First-principles data

## V_O–F complex near the a-Al2O3/a-InGaZnO4 interface, d_int = 0.6 Å (in a-Al2O3, from interface #1)
DFT-r2SCAN results
remark: one site in one model; a lower structure may be missing; not checked against measurements
EB, positive when bound, relative to interstitial F 4.2 Å deep in amorphous Al2O3, EF = E_VBM of amorphous InGaZnO4: 0.81 eV
binding energy (positive if bound) relative to interstitial F 4.2 Å into the amorphous Al2O3, Fermi level at mid-gap of amorphous InGaZnO4: 0.81 eV
binding energy (positive if bound) relative to interstitial F 4.2 Å into the amorphous Al2O3, Fermi level at the CBM of amorphous InGaZnO4: 0.81 eV